According to r²SCAN, ordered K₀.₅Li₀.₅NbO₃ [R3] has a highest Γ-point phonon frequency of the simulation cell of 918.3 1/cm.
According to GGA-PBEsol, ordered Zn₀.₇₅Cd₀.₂₅As₂ [P3̄m1] has a highest Γ-point phonon frequency of the simulation cell of 201.5 1/cm and an energy relative to the composition-weighted average of CdAs₂ and ZnAs₂ in their P3̄m1 forms of 9.627 meV atom⁻¹.
According to r²SCAN, AlCd₂AsN₄ [Pmn2₁] has a highest Γ-point phonon frequency of the simulation cell of 835.8 1/cm.
According to PET-MAD-S 1.6 (machine-learned potential), Ba4ZnCd [P2/m] has a highest Γ-point phonon frequency of the simulation cell of 96.13 1/cm and an energy relative to the composition-weighted average of Ba₂Zn and Ba₂Cd in their I4/mmm forms of 9.395 meV atom⁻¹.
According to r²SCAN, NiRh₄ [C2/m] (remark: doubtful) has a highest Γ-point phonon frequency of the simulation cell of 259.4 1/cm.
According to r²SCAN, Cu2AlGaCl8 [C2] has a highest Γ-point phonon frequency of the simulation cell of 486.4 1/cm and an energy relative to the composition-weighted average of CuGaCl₄ and CuAlCl₄ in their I4̄ forms of -0.017 meV atom⁻¹.
At the r²SCAN level, ZrCaSiGeO₇ [P1] shows a highest Γ-point phonon frequency of the simulation cell of 942.9 1/cm.
At the HSE level, BeCdHg2Te4 [I-4] shows a highest Γ-point phonon frequency of the simulation cell of 422.9 1/cm and an energy relative to the composition-weighted average of BeCd₃Te₄ and BeHg₃Te₄ in their I4̄2m forms of 0.992 meV atom⁻¹.
According to PET-OMat-S+D3(BJ) (machine-learned potential), InAlGaBP₄ [Pm] has a highest Γ-point phonon frequency of the simulation cell of 678.5 1/cm and an energy relative to the composition-weighted average of GaAl₂BP₄ and GaIn₂BP₄ in their Pm forms of -8.777 meV atom⁻¹.
According to r²SCAN+D3(BJ)-ATM, ScAg₂NaCl₆ [R3̄] has a highest Γ-point phonon frequency of the simulation cell of 290.1 1/cm and an energy relative to the composition-weighted average of Na₃ScCl₆ and Ag₃ScCl₆ in their R3̄ forms of -2.991 meV atom⁻¹.
According to r²SCAN, MnPdSrSi₂ [F222] (remark: doubtful) has a highest Γ-point phonon frequency of the simulation cell of 310.4 1/cm.
At the MACE-MPA-0 (machine-learned potential) level, CdTe [R3m] shows a highest Γ-point phonon frequency of the simulation cell of 146.1 1/cm.
According to PET-OMAD-S (machine-learned potential), PbSe [F4̄3m] has a highest Γ-point phonon frequency of the simulation cell of 129.1 1/cm.
At the GGA-PBEsol level, Hg4Se2STe [Amm2] shows a highest Γ-point phonon frequency of the simulation cell of 233.4 1/cm and an energy relative to the composition-weighted average of Hg₄S₃Te and Hg₄Se₃Te in their Amm2 forms of 4.391 meV atom⁻¹.